DFT-r2SCAN run on La₃NbO₇ (space group Pnma) (remark: without LO-TO splitting) finished: top optical phonon = 821 cm⁻¹